First-principles data

| Compound | Space group | Method | Formation energy [eV/atom] |
|---|---|---|---|
| orthorhombic InPt2Sc2 | Immm | r2SCAN | -1.07 |
| orthorhombic CdSrGe | Pnma | r2SCAN | -0.56 |
| monoclinic CoKSi2O6 | C2 | r2SCAN | -2.37 |
| tetragonal TaAgBa2O6 | I4/mmm | r2SCAN | -2.44 |